At the r2SCAN level, Ca2Pt8P (No. 38) shows a DOS at the Fermi level of 0.39 per eV per atom. At the r2SCAN+rVV10 level, Na2(NH3)3BC3N3 (No. 36) shows a hole effective mass along the c axis of 1.5 m_0, an a-axis hole effective mass of 4.8 m_0 and a hole effective mass along the b axis of 20 m_0. According to r2SCAN, CaTi(PO4)2 (C2/c) has an atomic volume of 12.1 Å3/atom. At the r2SCAN level, Ca4ZnGa2 (No. 166) shows an orbital-resolved DOS at EF for Ca 3d (eV⁻¹ per Ca atom) of 0.46, an orbital-resolved DOS at EF for Zn 3d (eV⁻¹ per Zn atom) of 0.016, an orbital-resolved DOS at EF for Ga 4s (eV⁻¹ per Ga atom) of 0.007 and an orbital-resolved DOS at EF for Ga 4p (eV⁻¹ per Ga atom) of 1.45. According to r2SCAN+rVV10 shifted to the HSE06 gap, TlPmGeS4 (No. 11) has a b-axis refractive index at 589 nm of 2.56, a refractive index for 589 nm light polarised at an angle of 38° to the a-axis of 2.57 and a RI at 589 nm (20° from the c axis) of 2.66. At the r2SCAN level, Sr2IrPtIn4 (No. 38) shows an Ir–In nearest-neighbor distance of 2.77 angstrom, a Pt–In nearest-neighbor distance of 2.81 angstrom, a Sr–Ir nearest-neighbor distance of 3.07 angstrom and a Sr–Pt nearest-neighbor distance of 3.08 angstrom. At the r2SCAN level, CaRuAs2 (No. 129) shows an electric field gradient Vzz at Ca of -1.90 ×10²¹ V/m², a quadrupole asymmetry parameter for calcium of 0.00, a Ca NQCC (absolute value) of 1.88 MHz, a max. NQR freq. (Ca) of 0.403 MHz, an electric field gradient Vzz at Ru of 4.91 ×10²¹ V/m² and a quadrupole asymmetry parameter for ruthenium of 0.00. At the r2SCAN level, SrNiIrAl5 (No. 44) shows a color coordinate L* of 78, a CIE a* of 2, a b* of 6 and a CIE 1976 a,b chroma of 7.